First-principles data

Crystal  Symmetry  Case  Functional  Remark  Result
AgCuGeS<sub>3</sub>SeSr  P1, no. 1  pressure: 4 GPa  HSE06 hybrid DFT  doubtful: this method may have relaxed the cell to another structure than the given one  calculated lowest direct band-gap energy E<sub>dir</sub> 1.827 eV
wolframite-type scandium niobate  -  uniaxial strain ε = -2% along [001]  DFT (PBEsol)  without LO-TO splitting  highest-frequency Γ mode without LO–TO splitting 809 cm-1
Ag1 Cl6 Ir1 Li2  P-3m1  -  r2SCAN meta-GGA  -  formation energy -1.1 eV/atom
MgCdZnO3  P-3m1  -2% uniaxial strain along [0001]  r2SCAN+D4  -  ε<sub>s</sub> 16
potassium copper oxide KCu<sub>3</sub>O<sub>2</sub>  P2, no. 3  -  r2SCAN+rVV10  -  formation energy -0.7 eV/atom
AlAs<sub>3</sub>Bi<sub>3</sub>In<sub>5</sub>  P3m1, no. 156  -  DFT (PBEsol)  without LO-TO splitting  highest-frequency Γ mode without LO–TO splitting 334 cm-1
Ba2SSe  P4/mmm  -  DFT (PBEsol)  -  volume per atom 34 Å^3/atom
GeO<sub>8</sub>Pb<sub>3</sub>  R-3, no. 148  -  DFT (PBEsol)  -  lowest Γ-point phonon frequency excluding acoustic modes (imaginary reported as negative) 22.77 cm-1